According to SevenNet-0 (machine-learned potential), CdZn3Te4 (P-43m) has an energy of mixing ΔE_mix (reference states: ZnTe and CdTe, both in space group R3m) of 6.254 meV atom⁻¹.